Calculations on monoclinic Na4GeO3 (#9) with MACE-MPA-0 (machine-learned potential) yield a bulk modulus K of 40 GPa.